Computed values

oxygen on the (111) face of aluminum by the mean of r2SCAN and BEEF-vdW → ΔE<sub>ads</sub>(O, θ = 1/4 ML) -4.46 eV, ΔE<sub>ads</sub>(O, 1/4 → 1/2 ML) -4.79 eV, differential O adsorption energy from 1/2 to 1 ML -5.11 eV, adsorption-induced work-function shift ΔΦ at θ = 1/4 ML -0.07 eV, O–surface stretching frequency at 1/4 ML 373 cm-1, energy of interchanging the first and second layers of the O-covered surface 0.00 eV per atom
As-on-Si defect in atomic layer 2 (site 1, next to 4 Si atoms) of the Si/amorphous Ti<sub>0.50</sub>Si<sub>0.50</sub> junction, sample 10 by PET-MAD (a learned potential, unrelaxed) → impurity segregation energy from the bulk -0.125 eV
O→O hop of P across Ge_Si (Ge for Si⁴⁺) in a-SiO<sub>2</sub> (model D, site 1, θ(Si–O–Si) = 112°, 124°) by HSE06 (CP2K, on a learned potential's structure) → ΔE<sub>f</sub> referenced to the same atom in the Si crystal 1.68 eV, hopping barrier 1.15 eV
B dopant occupying Si site 3 in plane 1 of an amorphous Co<sub>0.50</sub>Si<sub>0.50</sub> contact to Si (3 Co and 2 Si nearest neighbors, sample 4) by PET-MAD (a learned potential, unrelaxed) → impurity segregation energy from the bulk 0.166 eV
Sb dopant occupying Si site 3 in plane 2 of an amorphous Ti<sub>0.50</sub>Si<sub>0.50</sub> contact to Si (2 Ti and 3 Si nearest neighbors, sample 9) by a tunnelling model on r2SCAN (VASP, relaxed, spin orbit: False) → log10 of the specific contact resistance in Ω cm² -9.35
In-on-Si defect in atomic layer 2 (site 4, next to 4 Si atoms) of the Si/amorphous Ti<sub>0.50</sub>Si<sub>0.50</sub> junction, sample 21 by PET-MAD (a learned potential, unrelaxed) → impurity segregation energy from the bulk -0.433 eV
substitutional As at Ge site 5, coordinated by 7 Ti, on the amorphous side of the Ti<sub>0.62</sub>(Si,Ge)0.38/Si<sub>0.5</sub>Ge<sub>0.5</sub> interface (sample 2) by PET-MAD (a learned potential, unrelaxed) → impurity segregation energy from the bulk -1.11 eV
Ru (10-11) grain boundary with S at interstitial site 2 by r2SCAN (CP2K, on a learned potential's structure) → specific grain boundary resistance 0.6875 fΩ m²
O2 on Nb(110), with oxygen at 1/2 ML by r2SCAN (our DFT code) → activation barrier for dissociation of O<sub>2</sub> 0.00 eV, O<sub>2</sub> dissociative chemisorption energy -8.56 eV, work function Φ before O<sub>2</sub> reaches the surface 4.83 eV
insertion of SiHF into the H<sub>3</sub>Si–NH<sub>2</sub> bond by OrbMol (a learned potential, on PBE0 structures) → BE of the complex 76.89 kJ mol⁻¹, activation barrier for insertion -16.06 kJ mol⁻¹, ΔE<sub>rxn</sub> -199.83 kJ mol⁻¹
B-on-Si defect in atomic layer 3 (site 2, next to 4 Si atoms) of the Si/amorphous Ti<sub>0.50</sub>Si<sub>0.50</sub> junction, sample 26 by r²SCAN → dopant-induced volume change -11.8 Å³, residual energy following removal of the dopant impurity 0.0015 eV, absolute value of the volume change that persists after the dopant is removed 0.068 Å³
Σ5(210) grain boundary in Cu (structure 2) with C at interstitial site 1 by LDA (CP2K, unrelaxed, minimal basis) → specific grain boundary resistance 0.4853 fΩ m²
+1.6%-strained Rh(1 ML)/Os(0001) surface with adsorbed oxygen by r2SCAN (VASP) → ΔE<sub>ads</sub>(O, θ = 1/4 ML) -2.05 eV, ΔE<sub>ads</sub>(O, 1/4 → 1/2 ML) -1.55 eV, differential O adsorption energy from 1/2 to 1 ML -0.707 eV, adsorption-induced work-function shift ΔΦ at θ = 1/4 ML 0.51 eV, O–surface stretching frequency at 1/4 ML 448 cm-1
+2%-strained Ti(1 ML)/Re(0001) surface with adsorbed oxygen by the mean of r2SCAN and BEEF-vdW (remark: may be unconverged) → adsorption-induced work-function shift ΔΦ at θ = 1/4 ML 0.19 eV
oxygen jump along the NH-Ge-CH<sub>2</sub> linkage in model B of amorphous SiO<sub>2</sub> strained by -2.1% (germanium in place of Si⁴⁺, NH and CH<sub>2</sub> each in place of oxygen, around site 1, Si-O-Si bond angles of 117° and 130°) by HSE → site energy difference (final site minus initial site) -1.44 eV, hopping barrier 2.82 eV
Se-doped a-Ti<sub>0.50</sub>Si<sub>0.50</sub>/Si contact (wide sample 4, dopant on Si site 5 in the film, next to 6 Ti + 2 Si) by HSE06 with spin–orbit coupling → impurity segregation energy from the bulk -2.05 eV, change in n-type Schottky barrier height 0.0464 eV
O on 2 ML Cu/V(110) by PET-MAD (a learned potential) → ΔE<sub>ads</sub>(O, θ = 1/4 ML) -3.19 eV, ΔE<sub>ads</sub>(O, 1/4 → 1/2 ML) -1.86 eV, differential O adsorption energy from 1/2 to 1 ML -0.124 eV, O–surface stretching frequency at 1/4 ML 258 cm-1
O-covered Sc(0001) under a strain of -2.5% by HSE06 (VASP) → ΔE<sub>ads</sub>(O, θ = 1/4 ML) -6.57 eV, ΔE<sub>ads</sub>(O, 1/4 → 1/2 ML) -6.67 eV, differential O adsorption energy from 1/2 to 1 ML -6.57 eV, adsorption-induced work-function shift ΔΦ at θ = 1/4 ML -0.22 eV
P for Ge in the film (site 3, with 4 Ti, 2 Ge and 1 Si as neighbours) at a contact of amorphous Ti0.50(Si,Ge)0.50 on Si0.5Ge0.5, sample 4 by a tunnelling model on r2SCAN (our DFT code, unrelaxed) → log10 of the specific contact resistance in Ω cm² -9.06
Σ13(510) grain boundary in Cu (second structure) with S at interstitial site 2 by r2SCAN (our DFT code, on a learned potential's structure, mesh ang: 32) → energy of segregation per defect -1.05 eV, grain boundary energy per unit area 0.547 J/m^2
C-doped Mo Σ3(112) grain boundary (interstitial site 2 plus the spacious substitutional site, 2-fold cell) by PET-MAD (a learned potential) → energy of segregation per defect -0.305 eV, excess volume ΔV/A 0.566 Å
O hopping along Si¹⁺-CH2(for O)-Si³⁺ at a Si(001)/SiO2 interface, model B (across 31: Si-O-Si 167°) at +7.0% strain by PET-MAD (a learned potential, repeats: 2x2x1) → site energy difference (final site minus initial site) -0.461 eV, hopping barrier 2.80 eV
silicon contacted by amorphous Ti<sub>0.50</sub>Si<sub>0.50</sub> (wide sample 6) with Ga in place of Si at site 1 of plane 3 (4 neighboring Si atoms) by PET-MAD (a learned potential, unrelaxed) → impurity segregation energy from the bulk 0.0584 eV
B-on-Si substitution with 1 Ni, 2 Ge and 2 Si neighbours at the a-Ni<sub>0.50</sub>(Si,Ge)0.50-on-Si<sub>0.5</sub>Ge<sub>0.5</sub> contact (layer 2, site 4, sample 4) by a tunnelling model on r2SCAN (VASP, relaxed) → log10 of the specific contact resistance in Ω cm² -9.25